When an O atom (neighbours Zn at 1.89 Å (which has 4 O), Zn at 1.90 Å (4 O), In at 2.06 Å (5 O); 2.43 Å from the defect) at interstitial H (charge 0; as H on metal; nearest metals Zn at 1.8 Å, In at 2.1 Å, In at 2.7 Å, Ga at 3.2 Å and In at 3.5 Å) in amorphous InGaZnO4 (cooled at 270 K/ps) is calculated with HSE06 on r2SCAN geometries (remark: a learned potential made the glass; the structure isn't a minimum in HSE06; this form is never the stable one in HSE06), the integrated s spin density within the atom's PAW sphere is 0.004 electrons and the on-site p spin magnetisation within the PAW radius is 0.124 electrons.